First-principles data

Fe3Co10Mn (P3m1); r²SCAN; magnetic moment per atom 1.98 Bohr magnetons per atom
CuZnTlSb2 (Pmmm); PET-MAD-S 1.6 (machine-learned potential); heat of formation 0.14 eV atom⁻¹
hexagonal ZnSe; GW (G₀W₀@PBE); calculated VBM–CBM gap 2.42 eV [experiment: band gap = 2.8 eV (wurtzite)]
HfW2VN2 (P4mm); LDA; crystal density 14.79 g/cm³; ⟨dNN⟩ 2.119 Å; lattice constant a 3.062 Å; unit-cell edge length c 7.489 Å; mean distance between the V site and its first-shell neighbors 1.977 Å
Sn2GeSi (R3m), uniaxial [11-20] strain of -1.2%; GGA-PBE; average DOS within approximately ±0.2 eV of the Fermi level 0.196 states/eV per atom; average Fermi velocity 5.065 10⁵ m/s; strain energy per atom 0.800 meV/atom; uniaxial stress (tension positive) -0.683 GPa
Ca2Ga2O5 (Ima2); GGA-PBE; V/N 12.5 Å^3/atom
In2AlPAs2 (Imm2); PBEsol+D3(BJ); CBM effective mass 0.06 m_0
VTaO2Se2 (Cmmm); HSE; magnetic moment per atom 0.00 Bohr magnetons per atom
In4AlBP6 (P3m1); PET-OMAD-S (machine-learned potential); V/N 22.2 Å^3/atom
Ti2ScBiO6 (R3); SevenNet-0 (machine-learned potential) (remark: doubtful: it relaxed to a cell whose proportions differ from the given one's by over 8%; without LO-TO splitting); highest-frequency Γ mode without LO–TO splitting 464 1/cm
Si2GeSn (P3m1), uniaxial [1-100] strain of -0.75%; GFN1-xTB (tight binding); strain energy per atom 0.397 meV/atom; uniaxial stress (tension positive) -0.669 GPa
Cd3SeTe2 (I-4m2), uniaxial [100] strain of -1.2%; HSE06@PBE; calculated VBM–CBM gap 1.25 eV
NbMoN2 (P-3m1); GGA-PBEsol; lattice constant a 2.869 Å; unit-cell edge length c 5.715 Å; crystal density 8.841 g/cm³; ⟨dNN⟩ 2.178 Å; min. Mo–1NN distance 2.169 Å; maximum first-shell bond length around molybdenum 2.169 Å
CuPt (P4/mmm), at 6 GPa; CHGNet 0.3.0 (machine-learned potential); V/N 13.5 Å^3/atom
TiSn2SiO8 (P3m1); PBE+U (remark: doubtful); hole effective mass (harmonic mean over directions) 3.045 m_0
GePbC (P3m1); r²SCAN; DOS at EF 0.344 states/eV per atom